According to transition-state theory on PBE0-D3(BJ) on r2SCAN+rVV10 geometries, one H2O molecule in hydrogen-free a-SiOC containing 9 at.% carbon (Si42C10O64 cell) (remark: not checked against measurements; the glass is a bond-switching model; may hold only below about 10^1 Pa; for the intact gas, which may also react with the glass; uncertain by an order of magnitude or more; a real film may be far more permeable; in some cells the gas only turns or shifts at the saddle, or the top is approximate, as no saddle converged) has a log10 of the permeability in mol/(m s Pa) (dilute gas, 25 °C, median over 5 cells) of -17.0.
According to RPBE at r2SCAN's lattice, the S-H pair (S_{O}–H_{i}) in monoclinic HfO2 [P21/c] (charge -1, at a 3-fold site of O, C1 symmetry, local vibrational mode: the highest of 3) has a harmonic wavenumber of 1628 cm-1.
At the HSE06 + transition-state theory with r2SCAN prefactors level, oxygen vacancy in amorphous In–Zn–O (In:Zn = 2:1) (168-atom sample no. 2) (remark: a learned potential made the glass; not checked against measurements) shows a log10 of the defect's diffusivity in cm²/s (charge +2, at 100 °C) of -15.1, a log10 of the defect's diffusivity in cm²/s (charge +2, at 200 °C) of -12.1, a log10 of the defect's diffusivity in cm²/s (charge +2, at 300 °C) of -10.2 and a log10 of the defect's diffusivity in cm²/s (charge +2, at 400 °C) of -8.9.
According to ωB97M-V//ωB97X-D3(BJ), the unimolecular decomposition of the free SiF2Br cation to F + SiFBr⁺ (remark: not checked against measurements) has a dissociation energy at 0 K of 6.01 eV.
At the HSE06 level, Rh_Mo in free-standing monolayer 2H-MoS2 (remark: a hybrid suits the metal reservoir poorly; not checked against measurements) shows a formation energy when neutral (from fcc Rh and bcc Mo) of 4.01 eV.
According to r2SCAN+rVV10, the reaction Hf(NMe2)4 → C8H23HfN4* + H* (by C-H scission; Hf(NMe2)4 = tetrakis(dimethylamido)hafnium) at a full inhibitor layer of benzaldehyde (bound by benzaldehyde → C7H5O* + ½ H2; 2.5 per nm²) on bare Ru(0001) (1.57 nm² cell) (remark: the inhibitors move aside, over an unknown barrier) has a Bader charge of the reacting Ru atom at the transition state of 0.04 e, a Bader charge of the reacting C atom at the transition state of 0.59 e and a Bader charge of the reacting H atom at the transition state of -0.14 e.
According to ωB97M-V//ωB97X-D3(BJ), gaseous VS2⁻ (triplet, anion of: vanadium disulfide) (remark: the singlet is spin-contaminated, so the true gap is probably about twice this) has an electronic energy of the singlet relative to the triplet of 0.46 eV.
According to scalar-relativistic r2SCAN, a neutral Y atom interacting with a neutral Ta atom in vacuum (lowest electronic state found, relative to the separate atoms) (remark: not checked against measurements; lacks spin-orbit coupling, which matters here) has an interaction energy (1.1 Å apart) of 138.4 eV, an interaction energy (1.2 Å apart) of 87.89 eV, an interaction energy (1.3 Å apart) of 56.00 eV, an interaction energy (1.4 Å apart) of 34.90 eV, an interaction energy (1.5 Å apart) of 21.03 eV and an interaction energy (1.6 Å apart) of 12.07 eV.
At the optB88-vdW//r2SCAN+rVV10 level, (cyclopentadienyl)trimethoxohafnium adsorbed on AlN(0001) with 75% of the surface Al atoms bearing NH2 and 25% bearing NH3 (1.00 nm² cell) (remark: not checked against measurements; the polar slab has an unscreened field) shows a molecular adsorption energy (negative if bound) of -0.92 eV.
At the PBEsol level, an anatase TiO2 supercell of 8 formula units with 1 Sr and 2 Ta substituting for Ti (lowest arrangement found, stress-free, space group P1, the ideal anatase cell's axes a ≤ b) (remark: the same calculation in r2SCAN+rVV10 missed its lab check; the cell is polar, so this may be a frozen ferroelectric's response) shows a soft-mode frequency along a of 234 cm-1, a soft-mode frequency along b of 93 cm-1, a soft-mode frequency along c of 253 cm-1, a soft-mode share of the ionic permittivity along a of 0.13, a soft-mode share of the ionic permittivity along b of 0.17 and a soft-mode share of the ionic permittivity along c of 0.14.
At the rev-vdW-DF2 level, the reaction CH3OH* → CH3* + OH* on Si-terminated tetragonal MoSi2(112) (remark: this method missed its lab check) shows an activation barrier from the adsorbed reactant of 0.87 eV and an energy of the transition state relative to the gas-phase reactant of 0.17 eV.
At the rev-vdW-DF2//r2SCAN+rVV10 level, a full inhibitor layer of (diethylamino)trimethylsilane (bound by SiMe3(NEt2) → C4H10N* + SiC3H9*) on bare molybdenum(110) (1.54 nm² cell, 1.3 molecules per nm²) (remark: r2SCAN+rVV10 missed its lab check on layers' densities and losses) shows a mean reaction energy per molecule of -2.40 eV and a reaction energy of putting back the most weakly held molecule of -2.33 eV.
According to RPBE on r2SCAN geometries, the recoil ejection of Si from the surface of bare α-quartz SiO2(0001), closed by siloxane bridges (kick along the outward normal to the Si atom, which has 4 Si-O bonds to the surface and lies 0.63 Å below the highest atom, 1.44 nm² cell at 0 K) (remark: not checked against measurements) has a frozen-atom removal energy (to take neutral Si far away with every atom frozen) of 19.32 eV.
According to PBEsol, the Σ11 (332)[1-10] symmetric tilt grain boundary in diamond-cubic Si (remark: from thin grains and few k-points, so it can be tenths of an eV off; may depend on the cell's size) has a highest occupied level relative to the bulk valence band maximum of -0.05 eV and a lowest empty level relative to the bulk conduction band minimum of -0.01 eV.
According to LAK on r2SCAN geometries, a Ga atom (bonded to 5 O; to 4 O without the defect; 3.98 Å from the defect) at an O vacancy holding one H (charge -1; as H on metal; the missing O was bonded to 1 In and 3 Zn; nearest metals In at 1.6 Å, In at 1.8 Å, Zn at 2.0 Å, Zn at 3.6 Å and In at 3.9 Å) in amorphous InGaZnO4 (cooled at 270 K/ps) (remark: such values missed their lab check; a learned potential made the glass; metals trap two of the electrons, and in HSE06 such forms are almost never as stable as charge +1; includes a lasting rearrangement of the glass; the sign means little, as η is near 1) has a quadrupole coupling C_Q of ⁷¹Ga of 19.9 MHz.
According to r2SCAN-D4/SMD//B3LYP-D4, the aqueous cleavage of the Ge-N bond of Ge(OH)3-NHGe(OH)3 (a cluster model of the oxidised surface of a nitride of Ge) by F⁻ (3 further explicit waters, etchant at 1 mol/L, associative path) (remark: this method missed its lab check; in ωB97M-V/SMD it lies below a neighboring minimum, so is no barrier from that side) has a Gibbs energy of the third transition state relative to the separated reactants (H transfer, 25 °C) of 0.0 kJ/mol.